DFT results

(010) Y<sub>5</sub>HfN<sub>6</sub> surface [C2/m], thickness t = 10.1 Å by PBEsol => density of states N(E) averaged over approximately E<sub>F</sub> ± 0.2 eV 0.256 states/eV per atom
Pd5AuIn6 [P2/m] by PET-OMAD-S (machine-learned potential) (remark: doubtful) => V/N 17.5 A^3/atom
ZrSbSe [C2/m], Ge-for-Sb substitution (GeSb), 1 of 10 replaced by r2SCAN => energy of substitution 0.36 eV
Zr<sub>4</sub>VC<sub>2</sub>N<sub>3</sub> [Imm2], neutral N vacancy (Vac<sub>N</sub>) (site 1 of 3), cell size N<sub>atoms</sub> = 30 by r2SCAN => density of states N(E) averaged over approximately E<sub>F</sub> ± 0.4 eV 0.374 states/eV per atom
SnTaO<sub>3</sub> [C2], Ga-for-Sn substitution (GaSn) (site 2 of 2), 1 of 6 replaced by HSE06 (remark: doubtful) => net μ<sub>spin</sub> per cell 0.250 μB, maximum local spin moment 0.031 μB
(110) TaCu<sub>2</sub>Al surface [P4mm], thickness t = 8.0 Å by r2SCAN => mean nearest-neighbour (NN) spacing 2.524 Å, film thickness measured between the outermost atomic centers 6.172 Å, minimum atomic pair distance r<sub>min</sub> 2.446 Å
ZrNb2N [P4/nmm] by r2SCAN => lattice constant a 3.313 Å, c 11.21 Å, D<sub>calc</sub> 7.855 g/cm3, mean nearest-neighbour (NN) spacing 2.319 Å, mean Nb NN distance 2.469 Å
Hf3NbCN2 [Imm2] by r²SCAN+SOC (remark: doubtful: it includes the strain energy of another functional's geometry) => ΔE<sub>f</sub> -1.27 eV per atom
Ca<sub>4</sub>Mg [Cc], neutral Mg vacancy (VMg), cell size N<sub>atoms</sub> = 30 by r2SCAN => density of states N(E) averaged over approximately E<sub>F</sub> ± 0.4 eV 1.078 states/eV per atom
AlB2-type zirconium diboride, Na-for-Zr substitution (NaZr), 5.56% Na doping by PBEsol => density of states N(E) averaged over approximately E<sub>F</sub> ± 0.4 eV 0.115 states/eV per atom
Fe<sub>4</sub>Co<sub>3</sub> [I4/mmm] by MACE-MPA-0 (machine-learned potential) (remark: without LO-TO splitting) => highest Γ-point phonon frequency 271 cm-1
(11-20) LuBiO<sub>3</sub> surface [R3c], thickness t = 8.8 Å by r2SCAN => electron affinity (EA) 3.23 eV